Calculated properties

crystal; symmetry; case; theory; result
V3MgO9; C2/c, #15; -; DFT (r2SCAN); "shear elastic modulus 18 GPa; modulus of elasticity 44 GPa"
Ir3Fe; P63/mmc, #194; (0001) face; DFT (r2SCAN); electron work function 5.2 eV
V2OCl4; P21/m, #11; -; r²SCAN+U+rVV10; "crystallographic density Dx 3.07 g/cc; energy above the convex hull of competing phases 79 meV atom⁻¹"
trirutile VTa2O6; -; double counting: following, bands: pbesol, kelvin: 600; PBEsol+DMFT at 600 K, paramagnetic; "paramagnetic bandgap Eg calculated with DMFT 2.2 eV; largest screened local moment along one axis from paramagnetic DMFT 2.91 Bohr magnetons; largest DMFT instantaneous on-site magnetic moment (z component) 3.00 Bohr magnetons"